DFT results

1. PbOs₂O₆ (P-31m): HSE magnetic moment 0.0 Bohr magnetons per atom
2. Bi₂SbTe₅ (C2/m): r²SCAN+rVV10 magnetic moment 0.0 Bohr magnetons per atom
3. Y₂BeSi₂ (C2/m): r²SCAN magnetic moment 0.2 Bohr magnetons per atom
4. Ta₃AgSi (P2₁/m): r²SCAN magnetic moment 0.0 Bohr magnetons per atom
5. ScTiCo2Be18Si4 (I4/mcm): GGA-PBEsol magnetic moment 0.0 Bohr magnetons per atom
6. TaVGe₂ (C2/c): r²SCAN magnetic moment 0.0 Bohr magnetons per atom
7. Sc₂ZrO₄F₂ (Pbca): r²SCAN+rVV10 magnetic moment 0.0 Bohr magnetons per atom
8. ScBe₄C₂N (P2₁/m): r²SCAN magnetic moment 0.0 Bohr magnetons per atom
9. Na2AgO2 (Immm): r²SCAN magnetic moment 0.0 Bohr magnetons per atom
10. SrHf₂O₅ (P1): r²SCAN magnetic moment 0.0 Bohr magnetons per atom
11. Be(NO₃)F (P2₁2₁2₁): r²SCAN+rVV10 magnetic moment 0.0 Bohr magnetons per atom
12. TiVMoSe₅ (P-1): r²SCAN+rVV10 magnetic moment 0.0 Bohr magnetons per atom
13. Na₂Mg₃Pb₂ (Pmma): r²SCAN magnetic moment 0.0 Bohr magnetons per atom
14. Th₅Be₃Si₃ (Amm2): r²SCAN magnetic moment 0.0 Bohr magnetons per atom
15. Y₂MoN₃ (C2/c): r²SCAN magnetic moment 0.0 Bohr magnetons per atom
16. Fe5AlMo2O12 (R3): r²SCAN+U magnetic moment 0.5 Bohr magnetons per atom
17. Na₂CdOF₂ (I4/mmm): r²SCAN+rVV10 magnetic moment 0.0 Bohr magnetons per atom
18. Y₂AgIn₂ (C2/m): r²SCAN magnetic moment 0.0 Bohr magnetons per atom
19. B2O3 (P21/m): r²SCAN magnetic moment 0.0 Bohr magnetons per atom
20. CaMnTiN₃ (Cm): r²SCAN (remark: the magnetic order is undecided) magnetic moment 0.0 Bohr magnetons per atom
21. W₂Si₂O₇ (C2/m): r²SCAN+U magnetic moment 0.0 Bohr magnetons per atom
22. GeW2S6 (P-3m1): r²SCAN+rVV10 magnetic moment 0.0 Bohr magnetons per atom
23. Ti2MnIn (P4/mmm): r²SCAN magnetic moment 0.0 Bohr magnetons per atom
24. Sc3GaN4 (Cmmm): r²SCAN magnetic moment 0.0 Bohr magnetons per atom